Computed values

With revTPSS, we obtain for BaSr2V2O8 [R3m] (remark: doubtful: the cell and its end members may not have kept one structure) an energy of mixing ΔE_mix (reference states: Ba3V2O8 and Sr3V2O8, both in space group R-3m) of 16.20 meV per atom.